compound, case, functional, remark, pre-reactive complex energy relative to the separated reactants (free molecule and empty glass) [eV]
amorphous hydrogenated silicon carbonitride (a-SiCN:H) containing 39 at.% hydrogen (Si36N22C28H54 model), "reaction Si-C + H2 → Si-H + H-C of one molecule with one Si-C bond, at one 1.89 Å bond picked as typical, with the attacked Si bonded to 1 N and 3 C, and the leaving C to 4 Si at angles of 89°, 104° and 132° to the bond", r²SCAN+rVV10, not checked against measurements; the glass is a bond-switching model, 0.09